Q: What does DFT-r2SCAN give for UY3Li4S8 (R-3m)?
A: The states at the Fermi level is 0.046 per eV per atom.

Task: estimate the DFT-r2SCAN result for Y$_{2}$ZnIn (P4/mmm).
Answer: states at the Fermi level 0.68 per eV per atom

Task: estimate the r²SCAN+rVV10 result for Sr$_{3}$Pa$_{2}$PuAs$_{6}$ (C2/m).
Answer: states at the Fermi level 0.59 per eV per atom

Q: What does r²SCAN+U give for Bi$_{2}$CoPtO$_{8}$ (Cmmm)?
A: The states at the Fermi level is 0.037 per eV per atom.

Task: estimate the r²SCAN+rVV10 result for Ti$_{3}$Te$_{4}$Se$_{2}$ (P3m1).
Answer: states at the Fermi level 0.34 per eV per atom

Q: What does r²SCAN+rVV10 give for Sn$_{4}$S$_{5}$ (I4/m)?
A: The states at the Fermi level is 0.37 per eV per atom.

Q: What does DFT-r2SCAN give for Ba$_{2}$Pt$_{4}$In$_{3}$Sb (P$\bar{4}$m2)?
A: The states at the Fermi level is 0.37 per eV per atom.

Task: estimate the DFT-r2SCAN result for Mn2Fe3 (C2/c).
Answer: states at the Fermi level 0.56 per eV per atom

Task: estimate the DFT-r2SCAN result for Fe$_{3}$NiIr$_{2}$ (Cmmm).
Answer: states at the Fermi level 0.50 per eV per atom

Task: estimate the DFT-r2SCAN result for AgSn$_{5}$As$_{4}$ (I4/mmm).
Answer: states at the Fermi level 0.38 per eV per atom

Q: What does DFT-r2SCAN give for Sr5Si3H (I4/mcm)?
A: The states at the Fermi level is 0.46 per eV per atom.

Task: estimate the DFT-r2SCAN result for BiPdSe (P213).
Answer: states at the Fermi level 0.39 per eV per atom

Q: What does DFT-r2SCAN give for TaNbGe (Fmmm)?
A: The states at the Fermi level is 0.63 per eV per atom.

Q: What does DFT-r2SCAN give for Sc4Ir2PdZn (R-3m)?
A: The states at the Fermi level is 0.56 per eV per atom.

Task: estimate the DFT-r2SCAN result for SrPd$_{3}$B (I4mm).
Answer: states at the Fermi level 0.35 per eV per atom

Q: What does DFT-r2SCAN give for Tb$_{4}$CoCd (F$\bar{4}$3m)?
A: The states at the Fermi level is 0.67 per eV per atom.

Task: estimate the DFT-r2SCAN result for BaZr$_{3}$N$_{4}$ (P6$_{3}$/mmc).
Answer: states at the Fermi level 0.24 per eV per atom

Q: What does DFT-r2SCAN give for Ti$_{2}$V$_{5}$Mo$_{4}$ (C2/m)?
A: The states at the Fermi level is 1.16 per eV per atom.

Task: estimate the DFT-r2SCAN result for SrAgSn$_{3}$ (I4mm).
Answer: states at the Fermi level 0.26 per eV per atom

Q: What does DFT-r2SCAN give for Ta3Cr (Immm)?
A: The states at the Fermi level is 0.91 per eV per atom.

Task: estimate the DFT-r2SCAN result for Pd2AuO4 (I41/a).
Answer: states at the Fermi level 0.18 per eV per atom

Task: estimate the DFT-r2SCAN result for BaSr3Mg (C2/m).
Answer: states at the Fermi level 0.95 per eV per atom

Q: What does DFT-r2SCAN give for Ca2MnPd4Ge3 (P-4m2)?
A: The states at the Fermi level is 0.48 per eV per atom.

Q: What does DFT-r2SCAN give for Mg$_{2}$AgGa$_{5}$ (I4/mmm)?
A: The states at the Fermi level is 0.39 per eV per atom.

Q: What does DFT-r2SCAN give for CoCuSb$_{2}$ (P$\bar{3}$m1)?
A: The states at the Fermi level is 0.65 per eV per atom.

Task: estimate the r²SCAN+rVV10 result for LaY$_{2}$Sb$_{3}$ (Immm).
Answer: states at the Fermi level 0.10 per eV per atom

Task: estimate the DFT-r2SCAN result for Hf$_{2}$Cu$_{4}$ZnAl (P$\bar{3}$m1).
Answer: states at the Fermi level 0.35 per eV per atom

Task: estimate the DFT-r2SCAN result for Sc2RhAl8 (P4/mmm).
Answer: states at the Fermi level 0.29 per eV per atom

Task: estimate the DFT-r2SCAN result for SrAg$_{2}$GaSn (I4mm).
Answer: states at the Fermi level 0.41 per eV per atom

Q: What does DFT-r2SCAN give for MnPt$_{5}$ (Cmmm)?
A: The states at the Fermi level is 0.77 per eV per atom.

Q: What does DFT-r2SCAN give for Ca$_{2}$LaAu$_{3}$ (Cmmm)?
A: The states at the Fermi level is 0.59 per eV per atom.

Task: estimate the DFT-r2SCAN result for Ra2AmOsO6 (Fm-3m).
Answer: states at the Fermi level 0.052 per eV per atom